{"compound": "C5H12Cl2N2Pd", "space_group": "P212121", "system": "1.5 GPa", "method": "HSE", "calculated energy band gap [eV]": 3.77}
{"compound": "CrPdSe4", "space_group": "P2/m", "system": "without spin polarization", "method": "HSE", "calculated energy band gap [eV]": 0.00}
{"compound": "SrO2", "space_group": "I4/mmm", "system": "-2% uniaxial strain parallel to [100]", "method": "r²SCAN", "calculated energy band gap [eV]": 3.48}
{"compound": "AgCr3Se8", "space_group": "C2/m", "system": "without spin polarization", "method": "GGA-PBEsol", "calculated energy band gap [eV]": 0.00}
{"compound": "ordered VZrSe3.5Te0.5", "space_group": "Pm", "system": "at the lattice parameters of Hf2Zr2Se7Te", "method": "PBEsol+DMFT", "calculated energy band gap [eV]": 0.00}
{"compound": "SnZr3N", "space_group": "Cmcm", "method": "N12", "calculated energy band gap [eV]": 0.00}
{"compound": "Pb3ZrPd2", "space_group": "Fmm2", "method": "HSEsol", "calculated energy band gap [eV]": 0.00}
{"compound": "Sr2Au3Ag4", "space_group": "Fmmm", "system": "+1.5% uniaxial strain along [001]", "method": "GGA-PBEsol", "calculated energy band gap [eV]": 0.00}